Simulation summary

Crystal & Symmetry & System & Functional & Remark & Result \\
\hline
CoFe & Pm-3m & (110) surface, 11.9 Å film & GGA-PBEsol & - & net moment 2.22 μB per atom \\
HfTi$_{2}$Nb$_{3}$C$_{3}$N$_{3}$ & #8 & - & PW91 & doubtful: it includes the strain energy of another functional's geometry & energy of formation -1.16 eV per atom \\